Al5P3As2 in R3m, Sn_As defect (site 1 of 2), substituted fraction x = 1/8 by PBE0 (remark: doubtful) -> net magnetic moment of the simulation cell (spin only) 0.000 Bohr magnetons, highest spin magnetic moment among all atomic sites 0.000 Bohr magnetons
ScPb2TaO6 in Amm2, Cu substituting for Pb, 1 in 8 by PBEsol -> net magnetic moment of the simulation cell (spin only) 1 Bohr magnetons, highest spin magnetic moment among all atomic sites 0.550 Bohr magnetons
Ta3NbN4O4 in Cm, C_N defect (next to 1 Nb and 1 Ta), doped with 25% carbon by PBE -> net magnetic moment of the simulation cell (spin only) 1 Bohr magnetons, highest spin magnetic moment among all atomic sites 0.277 Bohr magnetons
HfSn3O8 in C2/m, N_O defect (site 3 of 3), substituted fraction x = 1/16 by PBE -> net magnetic moment of the simulation cell (spin only) 1 Bohr magnetons, highest spin magnetic moment among all atomic sites 0.312 Bohr magnetons
wolframite InTaO4 in P2/c, neutral Ta vacancy, 24-atom cell by PBEsol -> net magnetic moment of the simulation cell (spin only) 5 Bohr magnetons, highest spin magnetic moment among all atomic sites 0.927 Bohr magnetons
Ga2AlAs2Sb in Cm, As_Al^{×} defect (site 1 of 2), simulation box of 36 atoms by HSE06+D3(BJ) -> net magnetic moment of the simulation cell (spin only) 0.000 Bohr magnetons, highest spin magnetic moment among all atomic sites 0.000 Bohr magnetons
Hf2ZrSn3N8 in P1, v_Sn^{×} defect (site 3 of 3), simulation box of 28 atoms by RPBE -> net magnetic moment of the simulation cell (spin only) 4 Bohr magnetons, highest spin magnetic moment among all atomic sites 0.749 Bohr magnetons
stishovite (SiO2), N_O defect, doped with 6.25% nitrogen by PBE -> net magnetic moment of the simulation cell (spin only) 1 Bohr magnetons
SnPtS2Se2 in P3m1, Sb_S defect (site 2 of 2), substituted fraction x = 1/8 by BLYP (remark: doubtful) -> net magnetic moment of the simulation cell (spin only) 0.181 Bohr magnetons, highest spin magnetic moment among all atomic sites 0.018 Bohr magnetons
Cu2ZnHfS4 in I-4, Co_Cu defect (site 1 of 2), substituted fraction x = 1/8 by PBEsol -> net magnetic moment of the simulation cell (spin only) 2 Bohr magnetons, highest spin magnetic moment among all atomic sites 1.611 Bohr magnetons
SbNiO3 in R3, Sb_Ni^{×} defect (site 1 of 2), simulation box of 40 atoms by RPBE -> net magnetic moment of the simulation cell (spin only) 1 Bohr magnetons, highest spin magnetic moment among all atomic sites 1.437 Bohr magnetons
NaLiNb2O6 in R3, Nb_Li^{×} defect, simulation box of 40 atoms by PBE -> net magnetic moment of the simulation cell (spin only) 0.008 Bohr magnetons, highest spin magnetic moment among all atomic sites 0.001 Bohr magnetons
GaSc3O6 in R-3, Zr_Sc defect (site 1 of 2), substituted fraction x = 1/12 by PBE (remark: doubtful) -> net magnetic moment of the simulation cell (spin only) 0.315 Bohr magnetons, highest spin magnetic moment among all atomic sites 0.035 Bohr magnetons
Mg2CdZnS4 in R3m, P_S defect (next to 3 Mg and 1 Zn), substituted fraction x = 1/16 by PBEsol (remark: doubtful: the moment doesn't fit the electron count, so bands are partly filled on this k-mesh) -> net magnetic moment of the simulation cell (spin only) 0.778 Bohr magnetons, highest spin magnetic moment among all atomic sites 0.228 Bohr magnetons
TiSiO4 in P2, In_Ti defect (site 2 of 2), substituted fraction x = 1/6 by PBE -> net magnetic moment of the simulation cell (spin only) 1 Bohr magnetons, highest spin magnetic moment among all atomic sites 0.118 Bohr magnetons
Ga2Al2SiO8 in Cm, N_O defect (next to 2 Al and 1 Si), doped with 6.25% nitrogen by LDA -> net magnetic moment of the simulation cell (spin only) 1 Bohr magnetons, highest spin magnetic moment among all atomic sites 0.277 Bohr magnetons
GeS, Sb_Ge defect in a sheet, doped with 12.5% antimony by HSE03 (remark: doubtful) -> net magnetic moment of the simulation cell (spin only) 0.500 Bohr magnetons, highest spin magnetic moment among all atomic sites 0.099 Bohr magnetons
Al7P6As in Cm, v_Al^{×} defect (site 4 of 7), simulation box of 42 atoms by r2SCAN+rVV10 (remark: doubtful: the moment doesn't fit the electron count, so bands are partly filled on this k-mesh) -> net magnetic moment of the simulation cell (spin only) 2.268 Bohr magnetons, highest spin magnetic moment among all atomic sites 0.279 Bohr magnetons
SnSiO4 in P21, Bi_Sn defect, substituted fraction x = 1/4 by revTPSS -> net magnetic moment of the simulation cell (spin only) 1 Bohr magnetons, highest spin magnetic moment among all atomic sites 0.184 Bohr magnetons
Ge3Si13 in Cm, In_Si defect (site 6 of 13), substituted fraction x = 1/26 by PBE (remark: doubtful) -> net magnetic moment of the simulation cell (spin only) 0.117 Bohr magnetons, highest spin magnetic moment among all atomic sites 0.012 Bohr magnetons
ZnNi3O4 in R-3m, v_O^{×} defect (next to 4 Ni and 2 Zn), simulation box of 32 atoms by PBEsol+U -> net magnetic moment of the simulation cell (spin only) 0.000 Bohr magnetons, highest spin magnetic moment among all atomic sites 1.617 Bohr magnetons
NbV2MoO6 in R3, Ti_Nb defect, substituted fraction x = 1/4 by PBE (remark: doubtful) -> net magnetic moment of the simulation cell (spin only) 11 Bohr magnetons, highest spin magnetic moment among all atomic sites 1.925 Bohr magnetons
4H-ZnS, In_Zn defect (site 1 of 2), doped with 6.25% indium by PBEsol (remark: doubtful: the moment doesn't fit the electron count, so bands are partly filled on this k-mesh) -> net magnetic moment of the simulation cell (spin only) 0.669 Bohr magnetons, highest spin magnetic moment among all atomic sites 0.166 Bohr magnetons
ScAlO3 in R3c, Zr_Sc defect, doped with 25% zirconium by LDA -> net magnetic moment of the simulation cell (spin only) 1 Bohr magnetons, highest spin magnetic moment among all atomic sites 0.584 Bohr magnetons